{"compound": "Rh2TaGa intermetallic", "space_group": "No. 225", "method": "r²SCAN", "remark": "the magnetic order is undecided", "largest atom-resolved magnetic moment [μB]": 0.22, "magnetic polarization J [T]": 0.11, "absolute DOS spin polarization at E_F [%]": 11, "FM stabilisation energy against the most favourable competing order [meV per magnetic atom]": 2}
{"compound": "NiAs-type VP", "space_group": "P63/mmc", "method": "r²SCAN", "largest atom-resolved magnetic moment [μB]": 1.14, "magnetic polarization J [T]": 0.00, "absolute DOS spin polarization at E_F [%]": 0.00, "FM stabilisation energy against the most favourable competing order [meV per magnetic atom]": -61}
{"compound": "nickel silicide (Ni4Si)", "space_group": "No. 65", "method": "r²SCAN", "remark": "the magnetic order is undecided", "largest atom-resolved magnetic moment [μB]": 0.36, "magnetic polarization J [T]": 0.21, "absolute DOS spin polarization at E_F [%]": 47, "FM stabilisation energy against the most favourable competing order [meV per magnetic atom]": 3}
{"compound": "GdICl2", "space_group": "No. 12", "method": "r²SCAN+rVV10", "largest atom-resolved magnetic moment [μB]": 6.95, "magnetic polarization J [T]": 0.00, "FM stabilisation energy against the most favourable competing order [meV per magnetic atom]": -2}